Calculated properties

SiIN(CH3)2(ads) on HfSi(210) (Si-term., b < c < a)
functional: rev-vdW-DF2
remark: some starts fell apart, so it may be short-lived
shortest interfacial N–Hf bond, adsorbate N to surface Hf: 2.43 Å
shortest interfacial Si–Hf bond, adsorbate Si to surface Hf: 2.55 Å
shortest bond from adsorbate Si to surface Si: 2.75 Å
shortest interfacial I–Hf bond, adsorbate I to surface Hf: 3.02 Å
largest C-N bond length inside the adsorbate: 1.49 Å
length of the N–Si bond in the adsorbed state: 1.85 Å

a-In–Ga–Zn–O with cation ratio In:Ga:Zn = 3:1:2, Ga atom (bonded to 4 O; 2.94 Å from the defect) at an O vacancy (charge 0; the missing O was bonded to 2 In and 1 Ga; nearest metals In at 1.5 Å, In at 1.6 Å, Ga at 2.9 Å, Ga at 3.1 Å and In at 3.4 Å)
functional: LAK on r2SCAN geometries
remark: such values missed their lab check; a learned potential made the glass; it may ionize in a larger cell; includes a lasting rearrangement of the glass
gallium-71 quadrupolar coupling C_Q: 16.1 MHz

clean TiN(100), reaction RuCp2 → C10H9Ru* + H* (by C-H scission, with the H going to the surface's N; RuCp2 = bis(cyclopentadienyl)ruthenium) at a full inhibitor layer of 3-hexyne (bound by hexyne → C6H9* + ½ H2; 2.8 per nm²), supercell area 1.78 nm², p_gas = 10 Pa
functional: transition-state theory on optB88-vdW//r2SCAN+rVV10
remark: not checked against measurements; a spectator ligand has slipped on or left its metal; an unconfirmed saddle; its electronic state is in doubt; the product can fall back, so it assumes a further step that takes 1 s; with estimated vibrations
log10(r_net / s⁻¹) per site at 150 °C, competing reactions neglected: -39.1
log10(r_net / s⁻¹) per site at 250 °C, competing reactions neglected: -33.9
log10(r_net / s⁻¹) per site at 350 °C, competing reactions neglected: -30.4

otherwise H-saturated Si(001)(2×1) containing rebonded SB steps, reaction NH3(g) → NH2* + H* (dissociative adsorption) at the two atoms of the upper terrace's last dimer (bare Si and bare Si), 4.73 nm² surface cell
functional: transition-state theory on RPBE//r2SCAN+rVV10
remark: r2SCAN+rVV10 missed its lab check on barriers
decadic logarithm of the rate per available site in 1/s, from the gas phase over the barrier, at 1 Torr and 400 °C: 3.4
decadic logarithm of the rate per available site in 1/s, from the gas phase over the barrier, at 1 Torr and 600 °C: 3.2
decadic logarithm of the rate per available site in 1/s, from the gas phase over the barrier, at 1 Torr and 800 °C: 3.1
decadic logarithm of the rate per available site in 1/s, from the gas phase over the barrier, at 1 Torr and 1000 °C: 3.0
log10 of the rate coefficient in s⁻¹ for crossing the barrier out of the adsorbed state at 400 °C: 8.7
log10 of the rate coefficient in s⁻¹ for crossing the barrier out of the adsorbed state at 600 °C: 9.7

a-In–Ga–Zn–O with cation ratio In:Ga:Zn = 1:1:4, Zn atom (with a share of the trapped electrons; neighbours O at 1.94, 2.02 and 2.26 Å; nearest metal Ga at 2.62 Å; 1.51 Å from the defect) at an O vacancy (charge 0; the missing O was bonded to 1 In, 1 Ga and 1 Zn; nearest metals Ga at 1.4 Å, Zn at 1.5 Å, In at 2.8 Å, Ga at 3.3 Å and Zn at 3.5 Å)
functional: LAK ΔSCF on r2SCAN geometries
remark: not checked against measurements; a learned potential made the glass
core-electron binding energy shift ΔCEBE of Zn 2p from the Zn mean in the defect-free film: -0.09 eV

In6 cluster adsorbed on graphene, no reaction with the surface
functional: rev-vdW-DF2
remark: the same calculation in r2SCAN+rVV10 missed its lab check
energy of the heaped or upright form less the flat-lying form: -0.13 eV

clean tungsten (110) surface, reaction aniline → NHPh* + H* (by N-H scission), supercell area 1.13 nm², p_gas = 10 Pa
functional: transition-state theory on optB88-vdW//r2SCAN+rVV10
remark: r2SCAN+rVV10 missed its lab check on sticking probabilities; assumes that the H is carried off
log10(r_net / s⁻¹) per site at 150 °C, competing reactions neglected: 4.2
log10(r_net / s⁻¹) per site at 250 °C, competing reactions neglected: 4.4
log10(r_net / s⁻¹) per site at 350 °C, competing reactions neglected: 4.3
log10(r_net / s⁻¹) per site at 450 °C, competing reactions neglected: 4.3

(110) surface of molybdenum with a 2×1 superstructure of oxygen in threefold hollows at half-monolayer coverage, O atom (bonded to H, and to 3 Mo of the surface) of intact adsorbed OH, surface coverage 0.89 nm⁻²
functional: PBEsol ΔSCF on r2SCAN+rVV10 geometries
O 1s XPS peak position on a Fermi-referenced binding-energy scale calibrated with one measured line: 532.25 eV